Simulation summary

formula; symmetry; functional; magnetization M [μ_B/atom]
monoclinic Ni₆Fe₃Si₃O₁₆; C2; r2SCAN; 0.6